Meep, on r2SCAN+U with the gap of HSE06 predicts that ε-FeO(OH) has a WGP extinction ratio at 248 nm of 24.5 dB and a pass-axis transmittance of the wire grid at 248 nm of 49 %.
r2SCAN+rVV10 gives orthorhombic HgCdAsBr (Pmma, #51) a net spin moment of 0.0 μ_B/atom.
r2SCAN+rVV10 gives orthorhombic Sc2GaP (Cmcm, #63) (remark: without scattering by electrons; metallic, and in good metals electrons carry most of the heat; the lattice part leaves out scattering by electrons, so may be too high) an a-axis lattice thermal conductivity at room temperature (r2SCAN, phonon BTE) of 14.48 W m⁻¹ K⁻¹, a b-axis lattice thermal conductivity at room temperature from the Boltzmann transport equation with r2SCAN of 5.10 W m⁻¹ K⁻¹, a κph ∥ c (300 K, BTE, r2SCAN) of 16.90 W m⁻¹ K⁻¹, a Tr(κL)/3 of the isotopically pure material at room temperature (BTE, r2SCAN functional) of 12.26 W m⁻¹ K⁻¹ and a lattice thermal conductivity along the most conductive direction at room temperature (BTE, r2SCAN) of 16.90 W m⁻¹ K⁻¹.
Boltzmann equation in r2SCAN, with Cs's mass set to 300 predicts that orthorhombic Cs2Pt3Se4 (Fmmm, #69) (temperature: 300, mass of: Cs, mass: 300.0) has a coherence fraction κC/(κP + κC) at room temperature from r2SCAN BTE calculations with one element's mass modified of 4.07 %, a four-phonon contribution to the total scattering rate of heat-carrying phonons at room temperature with one element's mass modified (BTE, r2SCAN) of 16.1 %, a mean free path Λ50 at which the normalized cumulative κ_lat reaches 0.5 (r²SCAN BTE, one element's mass modified, T = 300 K) of 12.0 nm, a lattice thermal conductivity along the a axis at room temperature from the Boltzmann transport equation in r2SCAN with the atomic mass of one element changed of 2.44 W m⁻¹ K⁻¹, a b-axis lattice thermal conductivity at room temperature (BTE, r2SCAN) with the atomic mass of one element changed of 2.22 W m⁻¹ K⁻¹ and a c-axis lattice thermal conductivity at room temperature from the Boltzmann transport equation in r2SCAN with the atomic mass of one element altered of 0.26 W m⁻¹ K⁻¹.
Boltzmann equation in the hybrid HSE06 gives FeSi-type RuSi (P213) (temperature: 300) an orientationally averaged κph at room temperature from the BTE with HSE06 force constants of 19.62 W m⁻¹ K⁻¹, a HSE06 Boltzmann-transport lattice thermal conductivity κl along the poorest-conducting direction at room temperature of 19.62 W m⁻¹ K⁻¹, a HSE06 Boltzmann-transport lattice thermal conductivity anisotropy (highest/lowest direction) at room temperature of 1.00, a mean relative phonon linewidth at room temperature (BTE, HSE06) of 0.54 % and a relative coherence contribution to the lattice thermal conductivity at room temperature (BTE, HSE06) of 0.49 %.
r2SCAN+rVV10 gives orthorhombic La4IrSe3 (Cmmm, #65) a red-green coordinate a* minus yellow-blue coordinate b* of 15.5.
Boltzmann equation in r2SCAN predicts that monoclinic Na4CuO3 (Cc, #9) (temperature: 300) has a r2SCAN BTE mode-averaged phonon linewidth normalized by frequency at room temperature of 7.03 % and a proportion of κL due to wave-like phonon tunnelling at room temperature (Boltzmann equation, r2SCAN) of 50.23 %.
r2SCAN gives ScSnO (P4/nmm) a net spin moment of 0.0 μ_B/atom.
r2SCAN predicts that orthorhombic Ca2NiSi (Pnma, #62) has a hyperbolic window width ΔE of 0.29 eV, a CIELAB chroma of 1, a CIE L* of 66, an a* (redness/greenness) of 0.00, a b* (yellowness/blueness) of 1 and a flat-surface absorptance averaged over the solar spectrum of 55 %.
r2SCAN, from the Fermi surface gives L10 PdZn (P4/mmm, #123) a directionally averaged Drude plasma energy of 7.45 eV.
HSE06 gives AgMn3Cl8 (C2/m) (remark: or more, without spin-orbit coupling) a HSE06 minimum direct CB1–CB2 splitting near the CBM of 3 eV and a HSE06 minimum same-k energy spacing from the lowest conduction band to the next near the conduction band minimum (up to 5 eV) of 5.00 eV.
HSE06 predicts that hexagonal Zn4In2O7 (P6_3/mmc, #194) has a calculated electronic band gap of 2.3 eV.
r2SCAN+rVV10 predicts that the (310) surface of Ta4W (I4/m) has a WF of 5.0 eV.
DD-r2SCANH with spin-orbit coupling gives tetragonal ordered Ga0.5Al0.5P (P-4m2, #115) a bandgap difference (lowest direct − fundamental, DD-r2SCANH) of 0.08 eV.
HSE06 gives monoclinic Hg2CdSe3 (Cc, #9) a calculated lowest direct bandgap of 0.34 eV, a calculated energy gap including spin-orbit interaction of 0.22 eV, a ρ of 7.09 g/cm³ and an energy above the convex hull of competing phases of 3 meV/atom.
r2SCAN+DMFT at 600 K with a fixed double counting, paramagnetic, with an assumed rate for phonons predicts that Fe7Ga3 (C2/m) has an electrical resistivity ρ of the paramagnetic phase at 600 K from DMFT of 125 μΩ·cm and a S(600 K) from paramagnetic DMFT of -3 μV K⁻¹.
r2SCAN+rVV10 predicts that the (130) surface of Sn4S5 (I4/m) has a WF of 4.9 eV.
DD-r2SCANH with spin-orbit coupling gives PbMg(CO3)2 (R-3) a bandgap difference (lowest direct − fundamental, DD-r2SCANH) of 0.10 eV.
isotropic Eliashberg theory in r2SCAN predicts that rhombohedral V3Mo3Si2 (R32, #155) has a superconducting critical temperature Tc from the isotropic Eliashberg equations of 0.2 K.
r2SCAN, from the Fermi surface predicts that tetragonal TiNi6Cu (P4/mmm, #123) has a directionally averaged Drude plasma energy of 3.90 eV.
r2SCAN gives the orthorhombic Ba3ZnAl4 (010) surface (Pmmn, #59) a WF of 1.6 eV.
r2SCAN predicts that ZnSc2S4 thiospinel has an a-axis lattice thermal conductivity at room temperature (r2SCAN, phonon BTE) of 8.98 W m⁻¹ K⁻¹, a b-axis lattice thermal conductivity at room temperature from the Boltzmann transport equation with r2SCAN of 8.98 W m⁻¹ K⁻¹, a κph ∥ c (300 K, BTE, r2SCAN) of 8.98 W m⁻¹ K⁻¹, a phonon mean free path at which the normalized cumulative κL reaches 0.5 (BTE with r2SCAN, T = 300 K) of 130.3 nm, a Tr(κL)/3 of the isotopically pure material at room temperature (BTE, r2SCAN functional) of 9.08 W m⁻¹ K⁻¹ and a r2SCAN BTE 4ph share of heat-carrying phonon scattering at room temperature of 6.3 %.
r2SCAN predicts that rhombohedral Hf4N3 (R3m, #160) has a volume per atom of 13 A^3/atom.
r2SCANh predicts that monoclinic HfSnO4 (P2/c, #13) has a calculated lowest direct bandgap of 5.19 eV, a calculated energy gap including spin-orbit interaction of 5.13 eV, a ρ of 8.33 g/cm³ and an energy above the convex hull of competing phases of 30 meV/atom.